DFT results

Q: What does DFT-PBEsol give for CaCo2As2 (space group I4/mmm)?
A: The volume is 15.8 Å³/atom.

Task: estimate the DFT (LDA) result for monoclinic C10H8P3O6V (space group C2) (remark: doubtful: it includes the strain energy of another functional's geometry).
Answer: energy of formation -0.42 eV/atom

Task: estimate the DFT (r2SCAN) result for cubic TiMoMn4 (space group F-43m).
Answer: lattice constant a 6.650 Å, density 8.210 g/cm³, mean distance to the nearest neighbour 2.471 Å, shortest distance from Mo to its first shell of neighbours 2.760 Å and longest distance from Mo to its first shell of neighbours 2.880 Å

Q: What does DFT (r2SCAN) give for monoclinic In3PAsSb (space group Pm) (uniaxial strain ε = -2.4% along [100])?
A: The onset of strong absorption (10 per μm) is 1.757 eV, the reflectance at 589 nm is 38.28 %, the refractive index at 589 nm is 3.986, the refractive index at 193 nm is 1.066 and the extinction coefficient at 193 nm is 2.354.